Calculated properties

| compound | space group | theory | shear modulus [GPa] | Young's modulus [GPa] | Poisson ratio | density [g/cm³] | hydrostatic bulk modulus [GPa] | universal anisotropy index |
|---|---|---|---|---|---|---|---|---|
| Sc2MgRh3 | No. 123 | r²SCAN | 66.6 | 173 | 0.30 | 7.35 | 141 | 0.05 |